First-principles data

In experiments on bulk Al2O3 (α, R-3c), the band gap is 8.8 eV (300 K). HSE06@PBE predicts that the (0001) surface plane of α-alumina (4.4 Å slab) has a calculated smallest direct gap of 5.037 eV.

PBE+D3(BJ) predicts that a sheet of 1T-SnSe2 [P-3m1] (3 layers) has a mean NN distance of 2.729 Å, a distance between the outermost atomic planes of 15.23 Å and a mean spacing of neighbouring layers of 6.015 Å.

HSE06 predicts that the (11-20) surface plane of HgZnSeTe [P3m1] (6.4 Å slab) has an electron affinity χ of 3.6 eV.

AM05 predicts that Hf3C2N [Immm] has an electronic DOS in a window of about ±0.2 eV centered on the Fermi energy of 0.180 states/eV per atom.

PBEsol predicts that trivanadium tetrasulfide [P6₃/m] has an electronic DOS in a window of about ±0.4 eV centered on the Fermi energy of 0.568 states/eV per atom.

PBEsol predicts that TaW2N3 [R32] has a cell volume per atom of 10 Å^3/atom.

PBE gives the (11-20) surface plane of CsLiS [P6₃/mmc] (8.5 Å slab) an E_vac − E_VBM of 3.6 eV.

LDA gives Ru₃PtO₈ [Cmmm] (remark: doubtful: it includes the strain energy of another functional's geometry) an E_f of -1.3 eV atom⁻¹.

LDA gives the (110) surface plane of MoSi2-type Ti₂Pd (6.6 Å slab) an electronic DOS in a window of about ±0.2 eV centered on the Fermi energy of 1.771 states/eV per atom.

WC gives a (11-20) film of KBiS2 (about 10 Å thick) an E_vac − E_VBM of 4.2 eV.

LDA gives the (10-10) surface of RhCo [R-3m] (6.0 Å film) a calculated energy band gap of 0.0 eV.

MACE-MPA-0 (machine-learned potential) gives Ga3AsP2O12 [C2] a bulk elastic modulus of 30 GPa.